orthorhombic K3NaBr4 (space group Cmmm, no. 65); r²SCAN+rVV10 shifted to the HSE06 gap; E_onset (direct absorption, α = 1/μm): 5.54 eV; calculated onset–gap separation (E_onset − E_gap): 0.01 eV; E_onset (direct absorption, α = 10/μm): 6.29 eV; direct-transition absorption coefficient α(589 nm): 0.00 per μm; limiting efficiency of a 0.5-micrometre-thick solar cell based on the direct absorption spectrum: 0.0 %